Computed values

Cd4HgTe5 (I-4m2) | MACE-MPA-0 (machine-learned potential) (remark: without LO-TO splitting) | top zone-centre optical mode: 150 1/cm
monoclinic RbVP₂S₇ (C2), neutral interstitial phosphorus (Pᵢ), 33-atom cell, μ_i = μ_i(pure element) | HSE06 | formation enthalpy: 1.4 eV
Pd9CuIn2 (P4/mmm), neutral In-on-Pd antisite (site 1 of 4), 24-atom cell | r²SCAN+D3(BJ)-ATM | electronic DOS in a window of about ±0.4 eV centered on the Fermi energy: 0.678 states/eV per atom
AuCu3-type YbSn₃, (1 1 1) surface, 10.7 Å thick film | BEEF-vdW | electronic DOS in a window of about ±0.2 eV centered on the Fermi energy: 0.423 states/eV per atom
triclinic CuSeO₄ (P1̄) | r²SCAN | a-axis length: 4.819 Å | unit-cell parameter b: 5.081 Å | c-axis lattice parameter: 7.371 Å
monoclinic Ca₃Pd₇Ag₂ (C2/m), neutral palladium-site vacancy (V_Pd) (7-fold site), calculated in a cell of 36 atoms | HSE12s | electronic DOS in a window of about ±0.4 eV centered on the Fermi energy: 0.266 states/eV per atom
triclinic Pt₂Cu (P1̄), neutral copper-site vacancy (V_Cu) (next to 4 Cu and 8 Pt), 36-atom cell, Pt-rich growth conditions | HSE06 (remark: doubtful: it includes the strain energy of another functional's geometry) | formation enthalpy: 0.9 eV
Ta4CN3 (P-6m2), As substituting for N (site 1 of 2), 1 in 12 | BLYP | electronic DOS in a window of about ±0.4 eV centered on the Fermi energy: 0.368 states/eV per atom
cubic TaMnFeSn (F4̄3m) | PBEsol | V/N: 14 Å³ per atom
rhombohedral B₂PSb (R3m), silicon substitutional on phosphorus (Si_P) (site 2 of 2), substituted fraction x = 1/18 | r²SCAN | theoretical largest energy gap near the Fermi level: 0.527 eV | theoretical energy gap between occupied and unoccupied states: 0.000 eV
double perovskite MgLa₂GeO₆, rhenium substitutional on germanium (Re_Ge), substituted fraction x = 1/4 | TASK (remark: doubtful: differences from other cells or methods may come from unequal k-meshes, smearings or other settings) | highest spin moment of any atom: 2.556 μB
Sc5GeTe5 (P-1), Se substituting for Te (site 3 of 3), 1 in 15 | r²SCAN | substitutional energy: -0.8 eV
orthorhombic WCo₅Pt₆ (Cmmm) | EAM (force field) | V/N: 13 Å³ per atom
orthorhombic ZrNbB₂ (Amm2), neutral niobium-on-zirconium antisite defect (Nb_Zr), calculated in a cell of 28 atoms | PBEsol | electronic DOS in a window of about ±0.4 eV centered on the Fermi energy: 0.393 states/eV per atom
cubic TiPdNiGa (F4̄3m) | PBEsol (remark: without LO-TO splitting) | top zone-centre optical mode: 230 1/cm
tetragonal Nb₃WMo₄ (P4/mmm), neutral molybdenum-site vacancy (V_Mo) (14-fold site), 32-atom cell, μ_i = μ_i(pure element) | r²SCAN | formation enthalpy: 3.8 eV